Computed values

Ni3Ga (I4/mmm) was studied in PBEsol, where its atomic volume equals 11.0 Å³/atom.
SrPbH$_{2}$O$_{2}$ClBr (P3m1, no. 156) (+1.6% uniaxial strain along [11-20], other dimensions held) was studied in B1WC, where its calculated smallest valence-to-conduction band gap at the same k-point equals 4.723 eV.